Fe₂O₃(101̄1) (R3̄c) covered by LaPb₃(100) (Pm3̄m) | r2SCAN+rVV10 | shortest distance across: 2.13 Å | interface dipole: -1.89 eV